Calculated properties

formula & space group & case & theory & ⁶⁹Ga nuclear quadrupole coupling eQV_zz/h [MHz] & local spin population from Voronoi analysis [electrons] \\
\hline
wurtzite GaN & P6_3mc & Zn_{Ga}, charge 0, spin 1/2, about Cs symmetry, nucleus: Ga with 4 N at 1.93 to 1.96 Å, 5.0 Å from the atom with the most spin, mean of 2 alike & r2SCAN on HSE06 geometries & -5.04 & 0.002 \\